{"formula": "PtO2 + O⁻ channel of DEA to gaseous PtO3", "xc": "PBE0-D3(BJ)//ωB97X-D3(BJ)", "remark": "not checked against measurements", "thermochemical onset at 0 K [eV]": 1.29}
{"formula": "electron-impact ion-pair formation from gas-phase Mn(OH)2 yielding Mn(OH)⁺ and OH⁻", "xc": "CCSD(T)//ωB97X-D3(BJ)", "remark": "not checked against measurements", "thermochemical onset at 0 K [eV]": 10.18}